Simulation summary

| formula | symmetry | case | functional | surface energy γ [J/m2] |
|---|---|---|---|---|
| HfNbInC | P-3m1 | (10-11) surface | r2SCAN meta-GGA | 2.05 |